Simulation summary

- 4H-silicon carbide, Ag substituting for C, 4H polytype, +3 charge state at the carbon h site: DFT (r2SCAN) on-site force constant of Ag along the softest direction 12.4 eV/Å², Ag self-force constant in the principal direction of intermediate stiffness 12.4 eV/Å², on-site IFC of Ag (stiffest axis) 14.3 eV/Å²
- zinc-blende gallium arsenide (F-43m), Ag substituting for Ga, q = -2: hybrid DFT (HSE06) isotropic on-site force constant of Ag 6.2 eV/Å²